crystal & symmetry & theory & remark & result \\
\hline
NbMo4Pt2Cu & P-4m2, no. 115 & MACE-MPA-0 (machine-learned potential) & - & G_VRH 51.11 GPa; Young's modulus (Voigt–Reuss–Hill average) 142.6 GPa; elastic stiffness c11 371.9 GPa; elastic stiffness c12 191.3 GPa; elastic stiffness c13 137.9 GPa; elastic stiffness c33 358.9 GPa \\
Ba2SiSe5 & Cm, no. 8 & SevenNet-l3i5 (machine-learned potential) & - & G_VRH 8.15 GPa; Young's modulus (Voigt–Reuss–Hill average) 21.81 GPa; Hill-averaged Poisson ratio 0.339; isotropic aggregate V_P 2.703 km s⁻¹; v_t (polycrystal) 1.335 km s⁻¹; θ_D from the mean sound velocity 141.0 K \\
Mg2Al3InSe8 & R-3m, no. 166 & PBEsol & - & G_VRH 25.00 GPa; Young's modulus (Voigt–Reuss–Hill average) 66.37 GPa; maximum zone-centre phonon frequency ω_max of the modelled cell 350.2 cm^-1; energy of mixing ΔE_mix (reference states: MgAl2Se4 and MgIn2Se4, both in space group Fd-3m) 7.861 meV atom⁻¹; Hill-averaged Poisson ratio 0.327; isotropic aggregate V_P 4.636 km s⁻¹ \\
In4Ga3Sb7 & R3m, no. 160 & PBEsol & - & G_VRH 22.84 GPa; Young's modulus (Voigt–Reuss–Hill average) 58.69 GPa; elastic stiffness c11 78.28 GPa; elastic stiffness c12 30.53 GPa; elastic stiffness c13 26.08 GPa; elastic stiffness c33 87.49 GPa \\
VH4O2BrCl & Cm & SevenNet-0 (machine-learned potential) & not the ground state; doubtful: it relaxed to a cell whose proportions differ from the given one's by over 8% & G_VRH 6.21 GPa; Young's modulus (Voigt–Reuss–Hill average) 16.48 GPa; maximum zone-centre phonon frequency ω_max of the modelled cell 3475 cm^-1; energy of mixing ΔE_mix (reference states: VH4O2Cl2 and VH4O2Br2, both in space group C2/m) 3.999 meV atom⁻¹; Hill-averaged Poisson ratio 0.328; isotropic aggregate V_P 3.056 km s⁻¹ \\
GaAl4As5 & I-4m2, no. 119 & MACE-MPA-0 (machine-learned potential) & - & G_VRH 34.80 GPa; Young's modulus (Voigt–Reuss–Hill average) 91.28 GPa; Hill-averaged Poisson ratio 0.312; Vickers hardness predicted by an empirical model 5.254 GPa; isotropic aggregate V_P 5.701 km s⁻¹; v_t (polycrystal) 2.983 km s⁻¹ \\
Ca3Zn3BiP2H3 & R3, no. 146 & PET-OMat-S (machine-learned potential) & - & G_VRH 30.04 GPa; Young's modulus (Voigt–Reuss–Hill average) 74.58 GPa; elastic stiffness c11 111.2 GPa; elastic stiffness c12 42.76 GPa; elastic stiffness c13 23.48 GPa; elastic stiffness c33 59.25 GPa \\
Y2RuSi & P4/mmm, no. 123 & MACE-MPA-0 (machine-learned potential) & - & G_VRH 29.39 GPa; Young's modulus (Voigt–Reuss–Hill average) 79.51 GPa; elastic stiffness c11 114.7 GPa; elastic stiffness c12 85.45 GPa; elastic stiffness c13 72.51 GPa; elastic stiffness c33 119.8 GPa \\
ZrNi2Cu & P4/mmm & MACE-MPA-0 (machine-learned potential) & - & G_VRH 48.84 GPa; Young's modulus (Voigt–Reuss–Hill average) 132.1 GPa; elastic stiffness c11 175.3 GPa; elastic stiffness c12 135.3 GPa; elastic stiffness c13 122.8 GPa; elastic stiffness c33 242.4 GPa \\
In6AlN6Sb & R3m, no. 160 & MACE-MPA-0 (machine-learned potential) & - & G_VRH 24.25 GPa; Young's modulus (Voigt–Reuss–Hill average) 63.52 GPa; elastic stiffness c11 132.8 GPa; elastic stiffness c12 62.70 GPa; elastic stiffness c13 17.86 GPa; elastic stiffness c33 76.02 GPa \\
V5Ag & Cmmm, no. 65 & PET-OMAD-S (machine-learned potential) & - & G_VRH 64.33 GPa; Young's modulus (Voigt–Reuss–Hill average) 171.7 GPa; Hill-averaged Poisson ratio 0.335; isotropic aggregate V_P 5.907 km s⁻¹; v_t (polycrystal) 2.946 km s⁻¹; θ_D from the mean sound velocity 412.9 K \\
HfCoNiSi3 & R3m, no. 160 & PET-OMat-S (machine-learned potential) & - & G_VRH 53.69 GPa; Young's modulus (Voigt–Reuss–Hill average) 143.8 GPa; elastic stiffness c11 232.5 GPa; elastic stiffness c12 97.97 GPa; elastic stiffness c13 113.8 GPa; elastic stiffness c33 225.4 GPa \\